First-principles data

In₃GaP₂As₂ [Cm, monoclinic], +1% isotropic strain within the (001) plane / GGA-PBE / volume: 26.8 Å³ per atom